Simulation summary

Compound & Space group & Functional & Calculated band gap [eV] \\
\hline
cadmium zirconate & Pnma & DD-RSH-CAM & 4.89 \\